First-principles data

formula  space group  case  theory  remark  result
Hf$_{2}$S$_{5}$Se$_{3}$Ta$_{2}$  P3m1  -  HSE06+D3(BJ)  -  electronic DOS in a window of about ±0.4 eV centered on the Fermi energy 0.261 states/eV per atom
CH$_{8}$N$_{4}$O$_{4}$S  P$\bar{1}$  at p = 2 GPa  rVV10  doubtful  average electron effective mass 4.33 mₑ
GaKS$_{4}$Sn  I$\bar{4}$  -  BEEF-vdW  doubtful  m$_{h}$* (harmonic average over directions) 1.416 mₑ
MnAl5  P-62m  -  optB88-vdW  -  atomic volume 14 Å³ per atom
Ba2Sc2P2O  I4/mmm  -  MACE-MPA-0 (machine-learned potential)  -  atomic volume 28 Å³ per atom
lanthanum tantalate  I4$_{1}$/a  -  HSE12s  -  computed minimum direct band gap 6.674 eV
As$_{8}$Ga$_{5}$In$_{3}$  R3m  at p = 2 GPa  mBEEF  -  computed E$_{g}$ 0.3 eV
CuFe$_{2}$Ni$_{2}$Ru  C2  ↑↑↓  r2SCAN  doubtful  relative energy ΔE (FM start = 0) 98.27 meV per Fe atom
Al$_{3}$As$_{2}$GaP$_{2}$  C2  -  SevenNet-l3i5 (machine-learned potential)  -  formation energy per atom -0.5 eV atom⁻¹
Ti5In  Cmmm  +1.5% uniaxial strain along [010]  r2SCAN  -  electronic DOS in a window of about ±0.2 eV centered on the Fermi energy 1.266 states/eV per atom
S$_{6}$Se$_{2}$Sn$_{3}$Ti  C2  under biaxial strain of +0.8% in the (100) plane  PBEsol  -  atomic volume 23 Å³ per atom
C$_{14}$H$_{18}$Br$_{2}$N$_{2}$Pd  P$\bar{1}$  at p = 4 GPa  r2SCAN+D3(BJ)  doubtful  m$_{h}$* (harmonic average over directions) 3.947 mₑ
Ga$_{7}$InSe$_{6}$Te$_{2}$  P3m1  under biaxial strain of +1.6% in the (0001) plane  rev-vdW-DF2  -  strain energy E$_{s}$ 3.633 meV/atom; average in-plane stress (tensile positive) 1.365 GPa
I$_{2}$La$_{2}$Pb  R$\bar{3}$m  under biaxial strain of -1% in the (001) plane  M05-2X  -  threshold energy for strong absorption (10 per micrometer) 2.929 eV; reflectance at 589 nm 23.37 %; index of refraction n for 589 nm light 2.872; k (589 nm) 0.000; index of refraction n for 193 nm light 2.488; k (193 nm) 1.326
CrFrSe$_{2}$  R$\bar{3}$m  -  r2SCAN  -  incompressibility 46 GPa
LaMg$_{2}$Sb$_{3}$Zn  P6$_{3}$/mmc  -  v2-sregTM  -  average electron effective mass 0.47 mₑ